DFT results

Within r²SCAN, FeTaO4 in I41md is found to have a magnetic moment per atom of 0.0 Bohr magnetons per atom.
Within LAK, O6 Sr2 V1 Zr1 in P4/mmm (+4.5% biaxial strain in the (001) plane) is found to have a magnetic moment per atom of 0.1 Bohr magnetons per atom.